Calculated properties

1. Ag2TeF6 (#162): GGA-PBEsol (remark: doubtful: it relaxed to a cell whose proportions differ from the given one's by over 8%; without LO-TO splitting) top zone-centre optical mode 475 cm⁻¹
2. Ca2YS3 (calcium yttrium sulfide) (#164): r²SCAN (remark: without LO-TO splitting) top zone-centre optical mode 308 cm⁻¹
3. HgSrAsI (#166): r2SCAN+D3(BJ) (remark: without LO-TO splitting) top zone-centre optical mode 170 cm⁻¹
4. MgAgInSn (Cm): MACE-MPA-0 (machine-learned potential) enthalpy of formation -0.1 eV/atom
5. Ru-Rh-Pt-Al compound RuRhPtAl3 (#38), ε_biax = +1.5% in the (001) plane: r²SCAN (remark: without LO-TO splitting) top zone-centre optical mode 351 cm⁻¹
6. Ag-Al compound Ag5Al (#123), under uniaxial strain of -0.75% in the [100] direction: r²SCAN D(E) averaged from about 0.2 eV below to about 0.2 eV above EF 0.271 states/eV per atom, E_strain 0.255 meV atom⁻¹, applied uniaxial stress (σ > 0 for tension) -0.796 GPa
7. MgSn3SSe3 (#160): GGA-PBEsol enthalpy of formation -0.6 eV/atom
8. GaIn4As3P2 (R3m), at 2 GPa: PET-OMat-S (machine-learned potential) lowest ω_opt(Γ) (< 0 if imaginary) 32.13 cm⁻¹